Simulation summary

| compound | system | theory | remark | result |
|---|---|---|---|---|
| an isolated pair of neutral Li and Hf atoms | lowest electronic state found, head-on collision, by centre-of-mass energy | scalar-relativistic CCSD(T) | not checked against measurements | minimum interatomic separation R<sub>min</sub> in a collision at 300 eV 0.528 Å; minimum interatomic separation R<sub>min</sub> in a collision at 1000 eV 0.345 Å; minimum interatomic separation R<sub>min</sub> in a collision at 3000 eV 0.2174 Å |
| free pair of neutral potassium and indium atoms | lowest electronic state found, head-on collision, vs. center-of-mass energy | scalar-relativistic CCSD(T) | not checked against measurements | minimum interatomic separation R<sub>min</sub> in a collision at 1 eV 2.444 Å; minimum interatomic separation R<sub>min</sub> in a collision at 3 eV 2.134 Å; minimum interatomic separation R<sub>min</sub> in a collision at 10 eV 1.763 Å; minimum interatomic separation R<sub>min</sub> in a collision at 30 eV 1.438 Å; minimum interatomic separation R<sub>min</sub> in a collision at 100 eV 1.103 Å; minimum interatomic separation R<sub>min</sub> in a collision at 300 eV 0.832 Å |
| free pair of neutral oxygen and fluorine atoms | lowest electronic state found, head-on collision, vs. center-of-mass energy | scalar-relativistic Hartree-Fock | not checked against measurements | minimum interatomic separation R<sub>min</sub> in a collision at 3 eV 1.073 Å; minimum interatomic separation R<sub>min</sub> in a collision at 10 eV 0.927 Å; minimum interatomic separation R<sub>min</sub> in a collision at 100 eV 0.594 Å; minimum interatomic separation R<sub>min</sub> in a collision at 300 eV 0.4321 Å; minimum interatomic separation R<sub>min</sub> in a collision at 1000 eV 0.2655 Å; minimum interatomic separation R<sub>min</sub> in a collision at 3000 eV 0.1466 Å |
| an isolated pair of neutral Ge and Os atoms | lowest electronic state found, head-on collision, by centre-of-mass energy | scalar-relativistic CCSD(T) | not checked against measurements; lacks spin-orbit coupling, which matters here | minimum interatomic separation R<sub>min</sub> in a collision at 1 eV 1.757 Å; minimum interatomic separation R<sub>min</sub> in a collision at 3 eV 1.700 Å; minimum interatomic separation R<sub>min</sub> in a collision at 10 eV 1.571 Å; minimum interatomic separation R<sub>min</sub> in a collision at 100 eV 1.127 Å |
| free pair of neutral aluminum and phosphorus atoms | lowest electronic state found, head-on collision, vs. center-of-mass energy | scalar-relativistic PBE0 | not checked against measurements | minimum interatomic separation R<sub>min</sub> in a collision at 1000 eV 0.391 Å; minimum interatomic separation R<sub>min</sub> in a collision at 3000 eV 0.238 Å |
| free pair of neutral rubidium and ruthenium atoms | lowest electronic state found, head-on collision, vs. center-of-mass energy | scalar-relativistic MP2 | not checked against measurements | minimum interatomic separation R<sub>min</sub> in a collision at 1000 eV 0.654 Å; minimum interatomic separation R<sub>min</sub> in a collision at 3000 eV 0.4666 Å |
| an isolated pair of neutral O and Ca atoms | lowest electronic state found, head-on collision, by centre-of-mass energy | scalar-relativistic ωB97M-V | not checked against measurements | minimum interatomic separation R<sub>min</sub> in a collision at 1000 eV 0.3546 Å; minimum interatomic separation R<sub>min</sub> in a collision at 3000 eV 0.2175 Å |
| an isolated pair of neutral Rh and Re atoms | lowest electronic state found, head-on collision, by centre-of-mass energy | scalar-relativistic ωB97M-V | not checked against measurements | minimum interatomic separation R<sub>min</sub> in a collision at 300 eV 0.951 Å; minimum interatomic separation R<sub>min</sub> in a collision at 1000 eV 0.725 Å; minimum interatomic separation R<sub>min</sub> in a collision at 3000 eV 0.533 Å |
| free pair of neutral argon and bismuth atoms | lowest electronic state found, head-on collision, vs. center-of-mass energy | scalar-relativistic ωB97M-V | not checked against measurements; lacks spin-orbit coupling, which matters here | minimum interatomic separation R<sub>min</sub> in a collision at 1 eV 2.690 Å; minimum interatomic separation R<sub>min</sub> in a collision at 3 eV 2.211 Å; minimum interatomic separation R<sub>min</sub> in a collision at 10 eV 1.821 Å; minimum interatomic separation R<sub>min</sub> in a collision at 30 eV 1.509 Å; minimum interatomic separation R<sub>min</sub> in a collision at 100 eV 1.176 Å |
| free pair of neutral magnesium and copper atoms | lowest electronic state found, head-on collision, vs. center-of-mass energy | scalar-relativistic Hartree-Fock | not checked against measurements | minimum interatomic separation R<sub>min</sub> in a collision at 1000 eV 0.4403 Å; minimum interatomic separation R<sub>min</sub> in a collision at 3000 eV 0.2909 Å |
| free pair of neutral manganese and tungsten atoms | lowest electronic state found, head-on collision, vs. center-of-mass energy | scalar-relativistic PBE0 | not checked against measurements; lacks spin-orbit coupling, which matters here | minimum interatomic separation R<sub>min</sub> in a collision at 1 eV 1.748 Å; minimum interatomic separation R<sub>min</sub> in a collision at 3 eV 1.616 Å; minimum interatomic separation R<sub>min</sub> in a collision at 10 eV 1.432 Å; minimum interatomic separation R<sub>min</sub> in a collision at 30 eV 1.252 Å; minimum interatomic separation R<sub>min</sub> in a collision at 100 eV 1.037 Å |
| an isolated pair of neutral Zn and Lu atoms | lowest electronic state found, head-on collision, by centre-of-mass energy | scalar-relativistic PBE0 | not checked against measurements | minimum interatomic separation R<sub>min</sub> in a collision at 1 eV 2.256 Å; minimum interatomic separation R<sub>min</sub> in a collision at 3 eV 2.009 Å; minimum interatomic separation R<sub>min</sub> in a collision at 10 eV 1.667 Å; minimum interatomic separation R<sub>min</sub> in a collision at 30 eV 1.377 Å; minimum interatomic separation R<sub>min</sub> in a collision at 100 eV 1.096 Å; minimum interatomic separation R<sub>min</sub> in a collision at 300 eV 0.864 Å |